Computed values

At the MEAM (force field) level, L12 Pd3Cu shows an atomic volume of 13.8 A^3/atom.